Computed values

silver cyanate (#11)
functional: HSE06
theoretical min. direct gap: 4.67 eV

Ti3AlN (Cmcm)
functional: r²SCAN
density: 4.44 g/cm3
energy relative to the most stable decomposition products: -26 meV/atom
cohesive energy Ec: 5.57 eV per atom
density of states at the Fermi level: 0.55 per eV per atom